Calculated properties

When GaGdHg (P6_3/mmc, No. 194) is calculated with SevenNet-l3i5 (machine-learned potential), the volume is 23 Å³/atom.
When BiIn4 (P-3m1, No. 164) is calculated with BLYP (remark: doubtful), the density of states N(E) averaged over approximately EF ± 0.2 eV is 0.428 states/eV per atom.
We ran PBE0 on BiPbRb (P6_3mc, No. 186) and found that its computed E_gap is 1.0 eV.
We ran HSE06 hybrid DFT on AmF2O2Rb (R-3m, No. 166) (remark: doubtful: the run may have ended in a false, metastable or unconverged electronic or spin state) and found that its computed E_gap is 2.7 eV.